Simulation summary

Sr4P2ClBr in P2/m; DFT (r2SCAN); calculated largest eigenvalue gap in the neighborhood of the Fermi level 1.811 eV; calculated energy gap between occupied and unoccupied states 1.811 eV